Computed values

Q: What does r2SCAN on r2SCAN+rVV10 geometries give for one Ar atom in Zr2Al2O7 (amorphous) (at one cell's bottleneck, in a ring of 2 Al, 3 Zr and 5 O atoms, centred 1.29 Å from the nearest atom of the undisturbed glass, closest contact Ar to O 2.43 Å) (remark: not checked against measurements; a learned potential made the glass; bonds of the glass change; a lower path may be missing)?
A: The permeation barrier (highest point on the lowest-barrier path through the glass, relative to the free gas) is 6.00 eV and the bottleneck energy of the easiest diffusion path through the glass, relative to the most stable site is 2.86 eV.

Q: What does RPBE//rev-vdW-DF2 give for C2H5* → CH3CH* + H* on the Al-terminated NiAl(100) surface?
A: The forward activation barrier from the adsorbed reactant is 1.38 eV.

Task: estimate the transition-state theory on RPBE with r2SCAN+rVV10's prefactor result for an isolated Fe adatom at a close-packed step edge of Mo(110) (remark: the same calculation in r2SCAN+rVV10 missed its lab check on barriers; the prefactor is assumed, and may be tenfold off).
Answer: per-path rate constant for interlayer exchange down the step at 25 °C 0.017 s⁻¹, per-path rate constant for interlayer exchange down the step at 100 °C 11 s⁻¹, per-path rate constant for interlayer exchange down the step at 250 °C 18000 s⁻¹ and per-path rate constant for interlayer exchange down the step at 400 °C 1.1e+06 s⁻¹

Task: estimate the r2SCAN+rVV10 result for a free-standing (110) film of 2 cation layers cut from α-PbO2-type (Pbcn) SnO2 (indexed on a 4.7 × 5.7 × 5.2 Å cell, bare) (remark: this method missed its lab check).
Answer: interlayer relaxation between cation layers 1 and 2 relative to the bulk (numbered from the surface, averaged over both faces) -1.8 %

Task: estimate the r2SCAN+rVV10 on r2SCAN geometries result for an extra Ir atom in borophosphosilicate glass with 3 B and 2 P per 14 Si (q = +3, EF = Eg/2 above the VBM, average of the lowest-energy sites of all cells) (remark: not checked against measurements; the glass is a bond-switching model).
Answer: solution energy relative to bulk Ir 10.20 eV and solution energy with a gas-phase Ir atom as reference 2.62 eV

Task: estimate the hybrid DFT (HSE06) result for N replacing O near the interface of an amorphous Al2O3 layer on amorphous In3GaZn2O8 (0.1 Å into the a-In3GaZn2O8 from interface 1) (remark: one site in one model; one charge is only metastable; the glass itself may hold the carrier; includes a wider rearrangement of the stack; its depth differs with its charge; this method missed its lab check).
Answer: (+2/+1) charge transition level above the VBM of amorphous In3GaZn2O8 2.51 eV

Task: estimate the DFT (r2SCAN) result for an O atom (bonded to 3 Ga; to 1 In and 3 Ga without the defect; 3.71 Å from the defect) at an O vacancy with one H 4.3 Å away (charge +1; as H on metal; the missing O was bonded to 3 Ga and 1 Zn; the metals nearest to the vacant site are Ga at 2.1 Å, Zn at 2.2 Å, Ga at 2.4 Å, Ga at 2.5 Å and Ga at 3.1 Å) in low-density amorphous InGaZnO4 (5.53 g/cm³) (remark: such values missed their lab check; a learned potential made the glass; the structure isn't a minimum in HSE06).
Answer: C_Q(¹⁷O) 4.69 MHz and electric field gradient asymmetry parameter 0.87

Q: What does harmonic transition-state theory on RPBE//rev-vdW-DF2 give for the reaction Ru(CH2CHCHCH2)(PhEt)* → Ru(PhEt)* + CH2CHCHCH2* on Ru(10-15) precovered with 1.2 PhEt per nm² (1.69 nm² cell, PhEt: ethylbenzene) (remark: the barrier may be too high, as the path starts above the reactants' lowest state; the saddle has no imaginary mode on a rigid slab; may be too fast, as any rise to the separated fragments isn't counted)?
A: The decadic logarithm of the reactive sticking coefficient at 300 °C in the absence of blocking by the layer is 0.0.

Q: What does DFT (r2SCAN) give for Ge at the Ir(111)/TiN(111) coincidence interface with Ti-terminated TiN (lowest-energy site, one solute atom per 1.02 nm², 16:13 surface unit cell match, twist angle 13.9°, TiN strain 0.8% and 0.8%) (remark: an idealized interface, with no sites tried inside the TiN)?
A: The d_min(Ge-Ir) at the Ge solute is 2.69 Å, the QTAIM charge of the Ge solute is 0.64 e, the atomic magnetic moment of the Ge solute, Hirshfeld partitioning is 0.00 Bohr magnetons and the germanium solute atomic volume from Voronoi analysis is 14.6 Å^3.

Task: estimate the r2SCAN+rVV10//rev-vdW-DF2 result for the transfer of one hydrogen atom from CH3OH* to the surface, leaving CH3O*, on Ir(211) initially covered with 1.6 EtCp groups/nm² (slab cell with a surface area of 1.82 nm²) (remark: the same calculation in rev-vdW-DF2 missed its lab check on clean surfaces' barriers; any barrier to entering the layer is left out).
Answer: Ea,app (from the gas-phase reactant) -0.49 eV

Q: What does ωB97M-V/SMD//B3LYP-D4 give for the aqueous cleavage of the Si-N bond of SiCl(OH)2-NHSiH3 (a cluster model of nitride with leftover Cl) by F⁻ (3 additional explicit water molecules, 1 M etchant, associative mechanism) (remark: this method missed its lab check)?
A: The electronic energy ΔE of the first intermediate (an adduct) with the separated reactants as zero is -96.8 kJ mol⁻¹, the ΔE(TS2, H transfer) relative to separated reactants is -18.4 kJ mol⁻¹, the electronic energy ΔE of intermediate 2 (adduct) referenced to the free reactants is -29.8 kJ mol⁻¹ and the electronic energy ΔE of the third TS (rupture of the Si–N bond) measured from the isolated reactants is -13.6 kJ mol⁻¹.

Task: estimate the PBEsol ΔSCF on r2SCAN+rVV10 geometries result for an N atom (bonded to 2 C and Hf, and to Zr of the surface; one of 2 alike) of intact adsorbed Hf(NEtMe)4 on hydroxylated monoclinic ZrO2 (-111) facet with 4.5 μ-OH groups per nm² (surface coverage 0.75 nm⁻²) (remark: not checked against measurements; at best metastable, as a reacted form is lower; a bond of the surface opens).
Answer: N 1s core-electron binding energy (CEBE) relative to that of N with 2 C and one Hf as bonded neighbors in the free TEMAH molecule -0.61 eV

Task: estimate the hybrid DFT (HSE06) result for a vacant N site near the interface of Si3N4 on both polar faces of Al0.25Ga0.75N (depth 3.9 Å in Al0.25Ga0.75N from interface 1 between metal-polar (0001) Al0.25Ga0.75N and Si3N4) (remark: one site in one model; shallow levels aren't counted).
Answer: q(EF = E_VBM), Al0.25Ga0.75N 3 e and favored charge state under n-type-limit conditions, EF = EC of Al0.25Ga0.75N -1 e

Task: estimate the hybrid DFT (HSE06) result for a substitutional Nb impurity at the Zr site in zircon (ZrSiO4) (remark: this method missed its lab check on levels).
Answer: full width at half maximum of the emission band at 300 K for hole capture at charge 0 0.72 eV

Task: estimate the r2SCAN molecular dynamics result for the recoil ejection of Mg from the surface of MgO(100) with each replaced O exchanged for 2 Cl, 5.7 per nm², starting from the bare surface (single trajectory, Mg bonded to 6 Cl atoms of the slab and 1.42 Å lower than the highest atom, given 11.52 eV of kinetic energy along the outward normal, 1.41 nm² supercell, T = 0 K).
Answer: outward normal displacement of Mg at t = 44.86 fs 3.55 Å, outward normal displacement of Mg at t = 55.12 fs 4.09 Å, outward normal displacement of Mg at t = 64.77 fs 4.53 Å, outward normal displacement of Mg at t = 77.98 fs 5.06 Å, outward normal displacement of Mg at t = 93.4 fs 5.58 Å and outward normal displacement of Mg at t = 107.96 fs 6.02 Å

Task: estimate the r2SCAN ΔSCF on r2SCAN+rVV10 geometries result for an F atom (in F4Mo; bonded to Mo, and to Ga of the surface; F-Mo 2.15 Å, F-surface Ga 1.87 Å) of reacted MoF6 (split into F4Mo (on Ga and O) and 2 × F (on Ga)) on adsorbate-free β-Ga2O3(010) (surface coverage 0.73 nm⁻²) (remark: not checked against measurements; the surface is metastable, as it has a lower form; other products may be lower).
Answer: F 1s XPS chemical shift referenced to the F atom bonded to Mo in the free MoF6 molecule -1.79 eV, initial-state contribution to the fluorine 1s chemical shift from fluorine bonded to molybdenum in MoF6 vapour -0.95 eV and core-hole screening part of the F 1s CLS relative to F bonded to Mo in an isolated MoF6 molecule -0.84 eV

Task: estimate the PBEsol ΔSCF on r2SCAN+rVV10 geometries result for a surface Si atom (bonded to Si and 2 Ge, and to O of the adsorbate; 4.6 Å below the adsorbate-free surface's top heavy atom) beside reacted O3 (split into 2 × O (on Si) and O (on Ge and Si)) on Si0.5Ge0.5(100)-(2×1), with one Cl on each dimer atom (coverage 0.82 per nm²) (remark: one random arrangement of the alloy; other products may be lower).
Answer: EB(Si 2p3/2) (adsorbate-free surface E_vac = 0, calibrated to one experimental line) 106.14 eV and ΔBE(Si 2p3/2) vs. the substrate peak 0.78 eV

Q: What does r2SCAN with a full core hole give for an O atom (neighbours Zn at 1.98 Å (which has 4 O), Zn at 2.00 Å (4 O), In at 2.15 Å (5 O), In at 2.25 Å (6 O); 2.56 Å from the defect) at an O vacancy (charge 0; the missing O was bonded to 1 In and 2 Zn; nearest metals Zn at 1.6 Å, Zn at 1.6 Å, In at 2.1 Å, Zn at 2.8 Å and In at 3.0 Å) in amorphous InGaZnO_x (In/Ga/Zn molar ratio 1/1/2) (broadening = 1 eV, energy calibrated to expt. ZnO peak) (remark: not checked against measurements; a learned potential made the glass)?
A: The O K-edge XAS peak cross-section (1st of 2 peaks) is 0.80 Mb and the σ_abs at O K-edge peak 2 of 2 is 0.88 Mb.

Q: What does HSE06 on r2SCAN geometries give for an O atom (bonded to 3 Ga; 2.46 Å from the defect) at an O vacancy holding two H (charge 0; as two H on metals; the missing O was bonded to 1 In and 2 Ga; nearest metals In at 1.9 Å, Ga at 2.0 Å, Ga at 2.5 Å, Ga at 3.2 Å and Ga at 3.6 Å) in amorphous In-Ga-Zn oxide (In:Ga:Zn = 2:3:1) (remark: such values missed their lab check; a learned potential made the glass; includes a lasting rearrangement of the glass)?
A: The C_Q(¹⁷O) is 5.11 MHz.

Q: What does HSE06 on r2SCAN geometries give for an O atom (bonded to 2 In and 1 Ga at 1.83 to 2.19 Å) in amorphous In-Ga oxide (In:Ga = 2:1) (defect-free, quenched sample 3) (remark: such values missed their lab check; a learned potential made the glass)?
A: The C_Q(¹⁷O) is 5.59 MHz.

Q: What does DD-RSH-CAM give for Cr on Si's site in alpha-quartz SiO2 [P3221] (remark: less sure for a partly filled d or f shell; a charge may not be stable; the host's gap may be too wide; this method missed its lab check)?
A: The (2-/4-) defect level above the top of the valence band is 10.77 eV and the (2-/4-) defect level below the bottom of the conduction band is 0.20 eV.

Q: What does DFT (r2SCAN) give for a Ga atom (bonded to 4 O; 3.42 Å from the defect) at an O vacancy holding one H (charge +1; as H on metal; the missing O was bonded to 2 Ga and 1 Zn; nearest metals Ga at 2.1 Å, Zn at 2.4 Å, Ga at 2.5 Å, Ga at 2.6 Å and Zn at 3.2 Å) in amorphous gallium zinc oxide with an atomic Ga:Zn ratio of 2:1 (remark: such values missed their lab check; a learned potential made the glass)?
A: The ⁷¹Ga quadrupolar coupling constant C_Q is 21.0 MHz and the electric field gradient asymmetry parameter is 0.51.

Q: What does harmonic transition-state theory on RPBE//rev-vdW-DF2 give for the reaction Pt(CH3)3(Cp)* + H* → Pt(CH3)2(Cp)* + CH4* on Pt(111) (remark: an adsorbate's ring lies on the surface, and has nearly left its metal)?
A: The log10 of the reverse rate constant in s⁻¹ at 300 °C, per site at unit coverages is -13.7.

Task: estimate the HSE06 ΔSCF on r2SCAN+rVV10 geometries result for a C atom (bonded to 3 H and B; one of 3 alike) of intact adsorbed BMe3 on Si(100)-2×1 surface saturated with H–Si–Si–OH dimers, all oriented the same way within a row (surface coverage 0.85 nm⁻²) (remark: its lab check passed, but had no case like this; the surface is metastable, as it has a lower form).
Answer: EB(C 1s) (adsorbate-free surface E_vac = 0, calibrated to one experimental line) 287.58 eV